Relaxed structures from a DFT study of the gas-phase reaction Hf(MeCp)2(CH3)2 + cyclo[OSiH2OSiH2] → Hf(OSiH2OSiH2(cyclo[C(CH3)CHCHCHCH]))(MeCp)(CH3)2; second reactant: a molecular model of a siloxane ring of two Si, surface modeled: silica

They can include metastable forms and fragments. Learned potentials proposed many of the starting structures.

A free molecule (14 C, 24 H, 1 Hf, 2 O and 2 Si atoms, singlet), relaxed in ωB97X-D3(BJ):
43
pbc="F F F"
Hf -1.1 -1.589 0.626
C -1.925 -3.314 1.771
H -3.006 -3.465 1.604
H -1.783 -3.11 2.849
H -1.423 -4.274 1.554
C -2.272 0.094 1.502
H -2.072 1.096 1.086
H -3.36 -0.083 1.421
H -2.032 0.136 2.581
C 3.358 2.752 1.203
H 4.378 2.854 0.801
H 3.051 3.728 1.609
H 3.393 2.03 2.033
C 2.381 2.293 0.117
Si 2.959 0.633 -0.618
H 1.994 0.2 -1.653
H 4.311 0.815 -1.204
O 3.111 -0.51 0.545
Si 2.253 -1.168 1.774
H 2.884 -2.468 2.101
H 2.319 -0.246 2.937
O 0.704 -1.382 1.355
C 2.26 3.099 -1.132
H 3.113 3.503 -1.682
C 0.947 3.177 -1.488
H 0.553 3.652 -2.389
C 0.142 2.518 -0.47
H -0.946 2.431 -0.492
C 0.964 2.025 0.497
H 0.661 1.492 1.401
C -3.354 0.112 -1.603
H -4.226 -0.131 -0.98
H -2.96 1.082 -1.269
H -3.702 0.229 -2.642
C -2.306 -0.962 -1.524
C -0.908 -0.793 -1.728
H -0.4 0.158 -1.892
C -0.284 -2.067 -1.675
H 0.784 -2.26 -1.783
C -1.29 -3.03 -1.415
H -1.14 -4.102 -1.29
C -2.532 -2.348 -1.322
H -3.499 -2.81 -1.117
